compound; symmetry; system; theory; remark; N(E) within ~0.4 eV of EF [states/eV per atom]
rock salt zirconium carbide; Fm-3m, #225; -; DFT-LDA; -; 0.164
ZrTiMo2C4; P-1; Ta substituting for Zr, 1 in 4; HSE06 hybrid DFT; doubtful: the cell isn't fully relaxed; 0.216